[GFN1-xTB (tight binding)] PtCo3Si4 (space group R3, no. 146) (remark: without LO-TO splitting): ω_max(Γ) = 391 cm⁻¹